Cl-terminated m-HfO2(-111) (9.2 Cl nm⁻²), reaction HfH3* + Cl* + H2(g) → HfH4* + HCl(g) at a top Hf atom (originally bonded to 4 O and 3 Cl), surface unit cell of 1.31 nm²
functional: r2SCAN+rVV10
remark: not checked against measurements; includes the strain of a crowded layer; may include a rearrangement of the surface
reaction energy ΔE for taking up the ligand: 1.90 eV

a-Al2O3 surface, F surface density 7.2 nm⁻², reaction Al* + F* + HBr(g) → AlBr* + HF(g) at a top Al atom (originally bonded to 2 O and 2 F), surface unit cell of 1.11 nm²
functional: r2SCAN+rVV10
remark: not checked against measurements; one patch of a glass that a learned potential made; the surface is metastable, as it has a lower form
reaction energy ΔE for taking up the ligand: 0.25 eV